OFR2 run on HfSn₂GeO₈ [C2/m] finished: formation energy = -2.18 eV atom⁻¹
BEEF-vdW run on Ca₂Rh [I4/mcm] finished: formation energy = -0.37 eV atom⁻¹
HSE06 run on HfTiNi₃W [R3m] finished: formation energy = -0.09 eV atom⁻¹
WC run on RuNi₄Al₅ [P4/mmm] (remark: doubtful: it includes the strain energy of another functional's geometry) finished: formation energy = -0.66 eV atom⁻¹